First-principles data

Calculations on a Se atom (in C3H9ClSbSeSi; bonded to Si and Sb; accepting an H bond from O) of the adsorbed product of the step O-SbCl2* + Se(SiMe3)2 → O-SbCl(Se(SiMe3))* + SiMe3Cl (earlier: SbCl3 binds at O-H and loses Cl as HCl) on (101) face of alpha-cristobalite SiO2 carrying 4.9 hydroxyls per square nanometre as single silanols (areal coverage of 0.61 per square nanometer) with PBEsol ΔSCF on r2SCAN+rVV10 geometries (remark: not checked against measurements; the product may have lower forms; less sure, as electrons probably drifted into a level that the hole pulls down) yield a core-level Se 3d5/2 binding-energy shift (relative to Se bonded to 2 Si in gaseous Se(SiMe3)2) of 0.03 eV.